Calculated properties

## (131) ZrTi5N6 surface (#12)
the study of adsorption in HSE06 (starting from r2SCAN's structures) results
hydrogen adsorption energy calculated with the HSE06 hybrid functional: -0.15 eV
ΔE_ads(OH) at the HSE06 level: -1.567 eV
ΔE_ads(H) − ΔE_ads(OH) (HSE06): 1.41 eV

## Lu7Nb8CrC16 (P-1)
r²SCAN results
bulk elastic modulus: 217 GPa

## (-114) In3GaAl8Sb12 surface (#1)
r²SCAN results
surface energy σ: 0.58 J/m²

## TiV2O6 (Cm), (201) surface
r2SCAN+U results
surface energy σ: 0.68 J/m²

## chalcopyrite CuAlSe2
r2SCAN with spin-orbit coupling results
r²SCAN valence-band split-off gap Δso: 0.096 eV
valence-band-edge spin splitting calculated with r²SCAN: 5 meV
linear-in-k spin-splitting parameter of the valence band edge from r²SCAN: 0.14 eV Å
Rashba character of the spin texture around the valence band maximum in r²SCAN: 0.00 %
proportion of spin along one axis at the top of the valence band (r2SCAN meta-GGA): 50 %

## CsNiAsO4 (#148)
r2SCAN+U results
bulk elastic modulus: 51 GPa

## AgZnGaTe3 (#20)
r²SCAN results
volume per atom: 29.9 A^3/atom

## (01-13) CdSn2Te3 surface (#164)
r2SCAN+rVV10 results
surface energy σ: 0.39 J/m²

## Pb15Zr16TaO48 (#1)
r²SCAN results
E_form: -2.68 eV/atom

## (11-20) ZnGaAsS surface (#160)
r2SCAN+rVV10 results
electron affinity (semilocal DFT): 3.97 eV
IE (semilocal DFT): 5.34 eV

## La8Ir24AuAl15 (#35)
r²SCAN results
volume per atom: 17.6 A^3/atom

## Ta3AlB8 (#191), face: (1 0 4)
r2SCAN, with faces that a learned potential relaxed and DFT didn't results
E_form of a 5 nm particle from MLFF-relaxed slabs not re-relaxed in DFT: -0.371 eV/atom

## low-temperature orthorhombic La2NiO4, interstitial Li atom (Li_i)
r2SCAN+U results
remark: with the framework broken
binding energy Eb of one inserted Li atom: -1.62 eV

## (211) Mo3Ni surface (#223), NSP calculation
r²SCAN results
workfunction: 4.27 eV

## Hf2AsP (P63/mmc)
r²SCAN results
volume per atom: 19.0 A^3/atom

## Sc5Ru6Sn (Cmmm)
r²SCAN results
volume per atom: 16.3 A^3/atom